| Compound | Symmetry | System | observed | Theory | Remark | Result |
|---|---|---|---|---|---|---|
| HfZrNb$_{2}$N$_{4}$ | Pmm2, no. 25 | biaxially strained by +1% in the (001) plane | - | r2SCAN meta-GGA | - | a 3.093 Å; b-axis length 5.570 Å; c-axis lattice parameter 5.278 Å; D$_{calc}$ 9.341 g/cm3; avg. NN distance r$_{NN}$ 2.239 Å; minimum first-shell coordination distance d$_{min}$ of Nb 2.245 Å |
| Sn2SSe | Pmm2 | - | - | GGA-PBE | - | volume 26.8 Å3/atom |
| CaTiO$_{3}$ | R3m, no. 160 | - | CaTiO3 (Pnma): electronic permittivity 6 (from n squared); CaTiO3 (perovskite, Pnma): refractive index 2.34 (at 589 nm), size of the birefringence 0.017 (at 589 nm) | GGA-PBEsol | - | wavenumber of the lowest-lying optical phonon at the Brillouin zone centre (negative if imaginary) 18.36 1/cm; mean electronic dielectric constant ε$_{∞}$ 5.802; isotropically averaged refractive index n(λ → ∞) 2.409; Δn (n$_{e}$ − n$_{o}$) -0.079 |
| gamma-TiAl | P4/mmm, no. 123 | - | - | LDA (VWN) | - | DOS within ~0.2 eV of E$_{F}$ 0.918 states/eV per atom |
| Nb$_{3}$AsP$_{2}$ | Cm, no. 8 | Cm atomic arrangement with 42% mixed pairs | - | PBE+D2 | doubtful: it includes the strain energy of another functional's geometry | heat of formation -0.95 eV/atom |
| MgAl$_{2}$ZrO$_{6}$ | R32, no. 155 | - | - | MACE-MPA-0+D3(BJ) (machine-learned potential) | - | volume 9.5 Å3/atom |
| SnGe$_{3}$ | P3m1, no. 156 | [0001] axis strained uniaxially by +1.2% | - | DFT-LDA | - | volume 25.6 Å3/atom |
| GeSi3 | C2 | -3% biaxial strain in the (001) plane | - | MACE-MPA-0 (machine-learned potential) | - | volume 21.5 Å3/atom |